crystal, symmetry, functional, result
Mg6Ir2Pd, P-3m1, r2SCAN meta-GGA, EFG Vzz (Pd) 1.57 ×10²¹ V/m²; EFG asymmetry parameter η at the Pd site 0.00; magnitude of CQ(Pd) 25.0 MHz; maximum palladium nuclear quadrupole resonance (NQR) frequency 7.51 MHz
Sr₂Mg₂Pt, C2/c, r2SCAN meta-GGA, EFG Vzz (Sr) 3.02 ×10²¹ V/m²; EFG asymmetry parameter η at the Sr site 0.68; magnitude of CQ(Sr) 22.3 MHz; maximum strontium nuclear quadrupole resonance (NQR) frequency 3.57 MHz; EFG Vzz (Mg) 1.67 ×10²¹ V/m²; EFG asymmetry parameter η at the Mg site 0.53
RbCuF4, P21/c, r2SCAN meta-GGA, formation energy -2.16 eV/atom
PtC₄O₂N₂H₁₀Cl₂, P-1, r2SCAN meta-GGA, r2SCAN Eg w/o SOC 3.09 eV